First-principles data

| formula | space group | case | theory | vacuum work function [eV] | lab value |
|---|---|---|---|---|---|
| CsCl-type HfRh (1 0 0) | - | terminated by a half-occupied layer of Rh, with Hf beneath | r2SCAN | 4.20 | - |
| monoclinic CoV$_{2}$S$_{4}$ (1 0 0) | C2/m, No. 12 | Co-terminated, with S beneath | r2SCAN | 3.59 | - |
| orthorhombic La$_{4}$PdAu$_{3}$ (0 0 1) | Pmm2, No. 25 | La-terminated, with Au and Au beneath | r2SCAN | 2.73 | - |
| cubic CuVO$_{3}$ (1 1 1) | Im$\bar{3}$, No. 204 | terminated by Cu$_{2}$O$_{4}$ (out of Cu$_{4}$O$_{6}$), with 3 O beneath | r2SCAN | 5.65 | - |
| hexagonal Y$_{10}$Ga$_{3}$Sb$_{3}$ (0001) | P$\bar{6}$2m, No. 189 | terminated by 2 Y, with Y$_{3}$Ga$_{3}$ beneath | r2SCAN | 2.61 | - |
| tetragonal LaIr$_{2}$Ge$_{2}$ (1 0 1) | P4/nmm, No. 129 | terminated by a half-occupied layer of La, with IrGe beneath | r2SCAN | 3.31 | - |
| monoclinic AgZn$_{2}$GaSe$_{4}$ (1 0 0) | Pm, No. 6 | terminated by a half-occupied layer of Ag, with Zn beneath | r2SCAN | 4.17 | - |
| tetragonal Er$_{5}$Au$_{2}$Bi (0 0 1) | I4/mcm, No. 140 | terminated by a half-occupied layer of Bi, with 2 Er beneath | r2SCAN | 3.69 | - |
| CuAl | Pmma | (101) surface, ending in Al over Cu | r2SCAN | 4.36 | - |
| hexagonal PbNb$_{3}$S$_{6}$ (10$\bar{1}$0) | P6$_{3}$/mcm, No. 193 | NbS$_{2}$-terminated, with PbNbS$_{2}$ beneath | r2SCAN | 4.31 | - |
| hexagonal CaLa$_{5}$In$_{3}$ (10$\bar{1}$1) | P$\bar{6}$2m, No. 189 | In-terminated, with La beneath | r2SCAN | 3.09 | - |
| trigonal La$_{2}$Pd$_{4}$InGa (0001) | P$\bar{3}$m1, No. 164 | terminated by a half-occupied layer of Pd, with In beneath | r2SCAN | 4.07 | - |
| orthorhombic Mn$_{2}$Fe$_{3}$Ga$_{3}$ (1 0 0) | Pmmm, No. 47 | Mn$_{2}$Fe$_{2}$-terminated, with FeGa$_{3}$ beneath | r2SCAN | 4.20 | - |
| cubic NbNi$_{4}$Rh (1 0 0) | F$\bar{4}$3m, No. 216 | terminated by a half-occupied layer of Rh, with 2 Ni beneath | r2SCAN | 4.81 | - |
| orthorhombic SrCaCuSi$_{3}$ (1 1 1) | Fmmm, No. 69 | terminated by 2 Si, with SrCa beneath | r2SCAN | 3.73 | - |
| tetragonal ErMn$_{2}$Si$_{2}$ (1 0 3) | I4/mmm, No. 139 | Mn-terminated, with Si beneath | r2SCAN | 3.86 | - |
| Ti3CN2 | Immm | (011) surface, ending in N over Ti and N | r2SCAN | 4.59 | - |
| orthorhombic Ba$_{3}$InGaSn$_{2}$ (1 0 1) | Imm2, No. 44 | Ba-terminated, with Sn, Ba, Sn, Ba and In beneath | r2SCAN | 2.39 | - |
| β′-CuZn (1 1 0) | - | CuZn-terminated, with CuZn beneath | r2SCAN | 4.78 | - |
| orthorhombic YMg$_{5}$Rh$_{6}$ (0 1 0) | Cmmm, No. 65 | Mg$_{2}$Rh$_{2}$-terminated, with Mg$_{2}$Rh$_{2}$ beneath | r2SCAN | 4.28 | - |
| YPd2Ga3 | P6/mmm | (10-10) surface, ending in Pd over 2 Ga | r2SCAN | 4.40 | - |
| tetragonal SrFeCoGe$_{2}$ (1 0 3) | I$\bar{4}$m2, No. 119 | Fe-terminated, with Ge beneath | r2SCAN | 3.56 | - |
| orthorhombic TaMo$_{3}$B$_{2}$C$_{2}$ (0 1 1) | Amm2, No. 38 | Mo-terminated, with C, Mo and Mo beneath | r2SCAN | 4.32 | - |
| tetragonal Y$_{2}$Ti$_{2}$O$_{5}$Te$_{2}$ (0 0 1) | I4/mmm, No. 139 | Te-terminated, with Y beneath | r2SCAN+rVV10 | 5.67 | - |
| hexagonal YSi$_{2}$ (0001) | P6/mmm, No. 191 | terminated by 2 Si, with Y beneath | r2SCAN | 4.43 | YSi2 (phase not stated): work function = 3.26 eV |
| CoAlSi | P21/m | (100) surface, ending in Si over Al | r2SCAN | 4.55 | - |
| MnN | F-43m | (100) surface, ending in N over Mn | r2SCAN | 6.29 | - |
| tetragonal RuNbO$_{4}$ (1 0 1) | I4$_{1}$md, No. 109 | terminated by a half-occupied layer of Ru, with O beneath | r2SCAN | 4.63 | - |
| tetragonal Y$_{5}$Cu$_{3}$ (1 0 0) | P4/mmm, No. 123 | terminated by 2 Cu (out of Y$_{2}$Cu$_{2}$), with Y$_{3}$Cu beneath | r2SCAN | 4.01 | - |
| hexagonal LuCuSi (10$\bar{1}$0) | P6$_{3}$/mmc, No. 194 | CuSi-terminated, with CuSi beneath | r2SCAN | 4.75 | - |
| cubic CsNa$_{2}$Si$_{17}$ (1 1 0) | Fd$\bar{3}$m, No. 227 | terminated by 2 Si, with Na and 3 Si beneath | r2SCAN | 3.73 | - |
| hexagonal SrHgPb (10$\bar{1}$2) | P6$_{3}$mc, No. 186 | terminated by a half-occupied layer of Hg, with Pb and 2 Sr beneath | r2SCAN | 3.22 | - |